Calculated properties

gas-phase dissociation SeMe(tBu)⁻ (in loosely held pieces) → SeMe + tBu⁻ / ωB97M-V//ωB97X-D3(BJ) (remark: not checked against measurements; the ion is at best metastable) / dissociation energy at 0 K 2.07 eV
amorphous 4:1:1 indium-gallium-zinc oxide, O atom (bonded to 3 In; 3.03 Å from the defect) at an O vacancy (charge +2; the missing O was bonded to 3 In and 1 Ga; nearest metals Ga at 2.3 Å, In at 2.6 Å, In at 2.6 Å, In at 2.6 Å and Zn at 2.7 Å) / LAK on r2SCAN geometries (remark: such values missed their lab check; a learned potential made the glass) / quadrupole coupling C_Q of ¹⁷O 4.46 MHz
Ga-Zn-O in the amorphous phase (Ga:Zn at. ratio 1:2), O atom (bonded to 2 Ga and 1 Zn; 3.29 Å from the defect) at interstitial H (charge -1; as H on metal; nearest metals Zn at 1.6 Å, Zn at 2.0 Å, Zn at 2.7 Å, Zn at 2.9 Å and Zn at 3.0 Å) / LAK on r2SCAN geometries (remark: such values missed their lab check; a learned potential made the glass; usually not the lowest form at this charge; includes a lasting rearrangement of the glass) / quadrupole coupling C_Q of ¹⁷O 3.64 MHz
β-Mo2N (001), clean surface, etch step *NH + HBr(g) → Br (on 3 Mo) + *NH-H (HBr splitting its H-Br bond; once the site has reacted with 1 HBr), lateral cell area of 1.44 nm² / RPBE//r2SCAN+rVV10 (remark: not checked against measurements; a barrierless path may exist; a higher saddle may lie on the way; a lower path may exist; its electronic state is in doubt; r2SCAN+rVV10's magnetism here may be an artefact; the saddle covers only a later part of the step; the surface is metastable, as it has a lower form) / activation barrier (from the start of the path) 1.41 eV / transition-state energy (relative to the separated reactants) -0.58 eV
indium phosphide (space group F-43m), Mg_In at the P core of the 90° Shockley partial dislocation, Burgers vector 1/6⟨112⟩, line along ⟨110⟩, glide plane (111), core structure: glide set, with the double-period reconstruction, one defect per 16.7 Å of line / r2SCAN meta-GGA (remark: this method missed its lab check in Si; includes the potential of a charged line, which depends on the cell) / binding energy to the dislocation (positive if they attract, Fermi level 0.49 eV above the valence band) 0.57 eV / binding energy to the dislocation (positive if they attract, Fermi level 1.03 eV above the valence band) 0.57 eV
(-111) surface of β-ZrF4, reaction Zr* + 4 F* + 4 CH3OH(g) → Zr vacancy + Zr(OCH3)4(g) + 4 HF(g) at a top Zr atom (originally bonded to 6 F), lateral cell area of 1.80 nm² / ωB97M-V//r2SCAN+rVV10 (remark: r2SCAN+rVV10 missed its lab check on which materials etch) / overall reaction energy per atom removed 4.58 eV
amorphous In-Ga-Zn oxide (In:Ga:Zn = 2:1:2), O atom (neighbours Ga at 1.83 Å (which has 4 O), Zn at 1.93 Å (5 O), In at 2.27 Å (6 O); H at 2.24 Å; 2.24 Å from the defect) at an O vacancy with one H 2.9 Å away (charge -1; as H on metal; the missing O was bonded to 2 Ga and 1 Zn; the metals nearest to the vacant site are In at 2.1 Å, In at 2.1 Å, Zn at 2.2 Å, Zn at 3.3 Å and Ga at 3.4 Å) / LAK on r2SCAN geometries (remark: such values missed their lab check; a learned potential made the glass; it may ionize in a larger cell; metals trap two of the electrons, and in HSE06 such forms are almost never as stable as charge +1; includes a lasting rearrangement of the glass) / quadrupole coupling C_Q of ¹⁷O 4.81 MHz / field-gradient asymmetry η 0.14
zinc-blende gallium arsenide (space group F-43m), Cu at the Ga position adjacent to interstitial Li (Cu_Ga–Li_i), charge -1, C3v symmetry, atom: the defect's Li, with 1 Cu, 3 Ga and 6 As as neighbours / r2SCAN meta-GGA / single-atom (Einstein) wavenumber (stiffest axis, with all other atoms held) 359 cm-1 / single-atom (Einstein) wavenumber (middle axis, with all other atoms held) 315 cm-1 / single-atom (Einstein) wavenumber (softest axis, with all other atoms held) 315 cm-1
SiHCl3 on Co/Si-terminated CoSi(100) with preadsorbed acac (2.6 nm⁻²), 1.56 nm² cell, acac: acetylacetonate / rev-vdW-DF2 / net Bader charge on the adsorbate -0.01 e / work function change on adsorption 0.29 eV / highest harmonic wavenumber of the adsorbate 2271 cm-1
Aurivillius-phase strontium bismuth tantalate (space group Cmc21), Si at the Sr position (Si_Sr) / HSE06 hybrid DFT / distance from the Si atom to its nearest neighbour, O (charge +2) 1.65 Å / displacement of the Si atom from the lattice site (charge +2) 1.06 Å / distance from the Si atom to its nearest neighbour, O (charge 0) 1.78 Å / displacement of the Si atom from the lattice site (charge 0) 0.79 Å
a 2-atom Pd cluster on bare NiAl(110), lowest form found, unreacted with the surface / RPBE (remark: the same calculation in r2SCAN+rVV10 missed its lab check) / binding energy per atom against isolated adatoms (positive if bound) 0.05 eV / energy to detach one atom as an isolated adatom 0.10 eV / binding energy per atom against free atoms (positive if bound) 3.24 eV
amorphous 5:1:3 indium-gallium-zinc oxide, O atom (bonded to 1 Ga and 3 Zn; 2.50 Å from the defect) at interstitial H (charge -1; as a hydroxyl; nearest metals Zn at 2.6 Å, Zn at 2.6 Å, In at 2.6 Å, In at 2.6 Å and Ga at 2.7 Å) / LAK on r2SCAN geometries (remark: such values missed their lab check; a learned potential made the glass; metals trap two of the electrons, and in HSE06 such forms are almost never as stable as charge +1; includes a lasting rearrangement of the glass) / quadrupole coupling C_Q of ¹⁷O 3.10 MHz
MoOCl4 adsorbed on Si-terminated Mo3Si(110) precovered with 5.2 I per nm², simulation cell of 1.35 nm² in the surface plane / RPBE//rev-vdW-DF2 (remark: the same calculation in rev-vdW-DF2 missed its lab check on clean surfaces; it binds differently on the clean surface) / change in adsorption energy from the clean surface (positive if weaker) 1.17 eV
shorted MIM capacitor with a wurtzite AlN(0001) dielectric and Pt(111) electrodes, 8 cation planes thick, fcc Pt strained to fit the film, abrupt single-domain model, with 1/3 N removed and 1/3 O added for each outermost cation at its top interface, polarized toward the top interface / PBEsol on r2SCAN+rVV10 geometries (remark: not checked against measurements; an electrode reconstructed) / out-of-plane electric field in the film (negative if it opposes the polarization) -4.1 MV/cm
alpha-quartz silica, Sn at the Si position adjacent to interstitial Cu (Sn_Si–Cu_i), charge +2, spin 1/2, about C1 symmetry, nucleus: O with 2 Si at 1.65 to 1.67 Å and 1 Cu at 2.22 Å, 2.22 Å from the atom with the most spin / DD-PBE0 on HSE06 geometries (remark: the sign means little, as η is near 1) / quadrupole coupling eQVzz/h of ¹⁷O -4.76 MHz
C in-diffusion at the Si-terminated (011) surface of MnP-type RhSi, cell axes with b < a < c, 1.3 C/nm², from the most stable site within the top 2.15 Å to the most stable site 2.15–4.3 Å below the surface / r2SCAN+rVV10 + harmonic transition-state theory on rescaled rev-vdW-DF2 geometries and vibrations (remark: not checked against measurements) / log10 of the rate constant in s⁻¹ (200 °C) -0.2 / log10 of the rate constant in s⁻¹ (300 °C) 2.2 / log10 of the rate constant in s⁻¹ (400 °C) 3.8
amorphous Al2O3 with 7.2 OH per nm², C atom (in C11H24N3Zr; bonded to 3 H and N; one of 6 alike) of reacted ZrCp(NMe2)3 (turned into C11H24N3Zr (with H from the slab, on O)), coverage 0.45 per nm² / r2SCAN+rVV10 (remark: one small patch, and a learned potential made the glass; the surface is metastable, as it has a lower form; other products may be lower) / shortest bond length C-H 1.09 Å / longest bond length C-H 1.10 Å / bond length C-N 1.47 Å / height above the adsorbate-free surface's top heavy atom 0.5 Å
an extra He atom in amorphous Ta2N, mean over cells / r2SCAN on a learned potential's geometries (remark: one hop may have a higher saddle; a learned potential made the glass) / mean hop length along the easiest endless path 2.4 Å
hydrogen transfer from adsorbed SiHI2 to the Si-terminated HfSi(210) surface (b < c < a setting) to form adsorbed SiI2 / harmonic transition-state theory on r2SCAN+rVV10//rev-vdW-DF2 (remark: the same calculation in rev-vdW-DF2 missed its lab check on barriers; an adsorbate has partly split) / log10 of the forward rate constant in s⁻¹ (200 °C) 8.3 / log10 of the forward rate constant in s⁻¹ (300 °C) 9.2 / log10 of the forward rate constant in s⁻¹ (400 °C) 9.9
Ru replacing Al at the coincidence-site interface joining the (110) face of NiAl to the (110) face of body-centred cubic Ta, substituting on the most compressed Al site, solute coverage 1 atom/0.70 nm², coincidence of 2:3 surface cells, twist angle 0°, in-plane strain in Ta of 0.1% and 0.1% / r2SCAN meta-GGA (remark: not checked against measurements; an idealized interface, with no sites tried inside the Ta) / segregation energy from a substitutional site in bulk NiAl (negative if bound) 0.06 eV
Si–Si bond scission in SiH2(OH)-SiH3 (Si cluster model) by aqueous F⁻ in the presence of NH4⁺, 3 additional explicit water molecules, 1 M preassociated etchant, associative pathway / ωB97M-V/SMD//B3LYP-D4 (remark: this method missed its lab check) / electronic energy of the reactant complex relative to the separated reactants -41.2 kJ/mol / electronic energy of the first transition state relative to the separated reactants (Si-F forms) -19.9 kJ/mol / electronic energy of the first intermediate relative to the separated reactants (adduct) -33.8 kJ/mol / electronic energy of the second transition state relative to the separated reactants (Si-Si breaks) -1.3 kJ/mol / electronic energy of the second intermediate relative to the separated reactants (with the bond broken and a new group on the center) -7.6 kJ/mol / electronic energy of the third transition state relative to the separated reactants (H transfer) -2.6 kJ/mol
bare rutile TiO2(110), ordered monolayer of the phosphonic acid C11H26NO3P (R-PO(OH)2 → RPO3H* + H*, R = 11-aminoundecyl, H* on a surface anion), Γ = 3.49 molecules nm⁻², 2/cell / BEEF-vdW on rev-vdW-DF2 geometries (remark: not checked against measurements; sensitive to the slab's thickness; protons moved, so the layer isn't quite the equation's product) / reaction energy per molecule (from the uncoated surface and the gas, negative if favourable) -2.52 eV
cubic calcium fluoride, Li at the Ca position adjacent to a Ca vacancy (Li_Ca–V_Ca), in the most stable geometry along its diffusion pathway / r2SCAN meta-GGA (remark: the pair may not be bound; an unsure charge correction; not checked against measurements) / relaxation volume (charge -3, Fermi level at the valence band top) 22.3 Å³ / relaxation volume (charge -3, Fermi level at the conduction band bottom) -10.0 Å³
the aqueous cleavage of the Si-N bond of SiF3-NHCH3 (a cluster model of SiCN) by HF, 3 further explicit waters, etchant at 1 mol/L, associative path / PBE0-D3(BJ)/SMD//B3LYP-D4 (remark: this method missed its lab check; the change with temperature is unreliable; ωB97M-V's Si-N barriers are far below those from measured etch rates) / log10 of the Eyring rate per bond in s⁻¹ (80 °C, 1 mol/L of etchant) 1.7